formula  functional  remark  energy of the segregated solute minus that at its most stable site in bulk Mo [eV]
in-plane diffusion of Cl in the Σ3 (111)/[1-10] symmetric tilt GB of BCC Mo  PBEsol  the same calculation in r2SCAN missed its lab check  -1.72